Computed values

Compound	Symmetry	Case	Method	Result
Sr2Ag2SeTeF2	P4mm	-	r2SCAN	softest optical mode frequency at q = 0 (negative if unstable) 46.85 1/cm
LuSbO4	P2/c	-	PET-OMAD-S (machine-learned potential)	softest optical mode frequency at q = 0 (negative if unstable) 89.24 1/cm
Ni3AgN	Pm-3m	-1.5% biaxial strain in the (001) plane	PBEsol	softest optical mode frequency at q = 0 (negative if unstable) 145.9 1/cm
ScInAl2N4	R-3m	-	PBEsol	softest optical mode frequency at q = 0 (negative if unstable) 115.8 1/cm; average ε∞ 7.652; lattice thermal conductivity κ⊥ (normal to c) at 300 K 13.37 W/mK; polarization-averaged long-wavelength refractive index 2.766; double refraction (ne − no) 0.026
KNaMg2As2	P4mm	-	PET-OMAD-S (machine-learned potential)	softest optical mode frequency at q = 0 (negative if unstable) 86.78 1/cm; lattice thermal conductivity at 300 K, averaged over x, y and z 1.574 W/mK; lattice thermal conductivity κ⊥ (normal to c) at 300 K 2.064 W/mK; lattice thermal conductivity κL along c at 300 K 0.592 W/mK; directionally averaged lattice thermal conductivity at 300 K without isotope scattering 1.605 W/mK
Cs2SiP2	Ibam	on the lattice of Cs2GeP2	r2SCAN	softest optical mode frequency at q = 0 (negative if unstable) 38.46 1/cm; average ε∞ 5.076; polarization-averaged long-wavelength refractive index 2.253
Co2AlGe2	P-3m1	-	PET-OMat-S (machine-learned potential)	softest optical mode frequency at q = 0 (negative if unstable) 139.7 1/cm
Rb2NaLiS2	P-4m2	-	SevenNet-l3i5 (machine-learned potential)	softest optical mode frequency at q = 0 (negative if unstable) 61.43 1/cm
CdHgSeTe	Pm	+1.6% uniaxial strain along [001], other dimensions held	PBEsol	softest optical mode frequency at q = 0 (negative if unstable) 22.81 1/cm
Ba3As2Bi	P-62m	-	PET-OMAD-S+D3(BJ) (machine-learned potential)	softest optical mode frequency at q = 0 (negative if unstable) 38.73 1/cm; lattice thermal conductivity at 300 K, averaged over x, y and z 0.975 W/mK; lattice thermal conductivity κ⊥ (normal to c) at 300 K 1.011 W/mK; lattice thermal conductivity κL along c at 300 K 0.904 W/mK; directionally averaged lattice thermal conductivity at 300 K without isotope scattering 0.976 W/mK
Cd3Hg2Zn3S8	P3m1	-1% biaxial strain in the (0001) plane	PBEsol	softest optical mode frequency at q = 0 (negative if unstable) 17.47 1/cm
TlMgInCl6	P312	-	HSE06	softest optical mode frequency at q = 0 (negative if unstable) 35.77 1/cm